PBEsol+D3(BJ) gives a two-dimensional (2D) nanosheet of SnZnSe2 (ε_biax = +3.6% in plane) (remark: doubtful) an ionisation energy of 5.3 eV.